Formula & Space group & Case & Theory & Result \\
\hline
orthorhombic In$_{3}$GaAs$_{2}$Sb$_{2}$ & Amm2, No. 38 & - & HSE06 hybrid DFT & formation energy from the elements -0.27 eV atom⁻¹ \\
cubic Co$_{4}$SnSb$_{12}$ & Im$\bar{3}$, No. 204 & Rh incorporated on the Co sublattice, 1 in 8 & optB88-vdW & density of states within about 0.4 eV of the Fermi energy 0.383 states/eV per atom \\
(110)-oriented tetragonal MnCo$_{4}$ surface & I4/m, No. 87 & 11.6 Å film & MEAM (force field) & specific surface energy 1.99 J/m2 \\
(010)-oriented monoclinic CuHgInTe$_{3}$ surface & Cm, No. 8 & 8.9 Å film & HSE06 hybrid DFT & electron affinity (EA) 3.77 eV \\